Calculated properties

[rev-vdW-DF2] CH2OH(ads) on Rh(100): shortest C–Rh bond length between adsorbate and surface = 2.06 Å, shortest O–Rh bond length between adsorbate and surface = 2.25 Å, d(C–H) in the adsorbate = 1.10 Å, d(C–O) in the adsorbate = 1.45 Å, d(O–H) in the adsorbate = 0.98 Å